[SevenNet-0 (machine-learned potential)] Hf2CuAl (space group P3m1): heat of formation = -0.11 eV atom⁻¹
[PBE+SOC] Hf4S5Te3 (space group Cm) (remark: doubtful: it includes the strain energy of another functional's geometry): heat of formation = -1.27 eV atom⁻¹
[MACE-MPA-0 (machine-learned potential)] CrWN2 (space group P-3m1): heat of formation = -0.35 eV atom⁻¹
[SevenNet-0 (machine-learned potential)] θ-TaN (space group P-6m2): heat of formation = -1.03 eV atom⁻¹ [lab value: TaN (hexagonal): formation enthalpy -251 kJ/mol, or -1.3 eV/atom (298 K)]
[SevenNet-l3i5 (machine-learned potential)] TiSiO4 (space group Pmma): heat of formation = -2.89 eV atom⁻¹
[rev-vdW-DF2] Nb2Si3C4Ge (space group R3m): heat of formation = 0.04 eV atom⁻¹
[DFT-PBEsol] Ge5SSe2Te2 (space group Imm2): heat of formation = -0.15 eV atom⁻¹
[PET-MAD-S 1.6 (machine-learned potential)] WMo6 (space group Fmmm): heat of formation = 0.00 eV atom⁻¹
[PET-MAD-S 1.6 (machine-learned potential)] PbGe11 (space group P3m1): heat of formation = 0.09 eV atom⁻¹
[DFT-PBE] Mn3PtNi8 (space group C2/m) (remark: doubtful: it includes the strain energy of another functional's geometry): heat of formation = -0.13 eV atom⁻¹
[MACE-MPA-0 (machine-learned potential)] InAl3B4N8 (space group Pmm2) (remark: doubtful: it includes the strain energy of another functional's geometry): heat of formation = -0.43 eV atom⁻¹
[SevenNet-0 (machine-learned potential)] NbZrTi2O8 (space group I-4m2): heat of formation = -2.87 eV atom⁻¹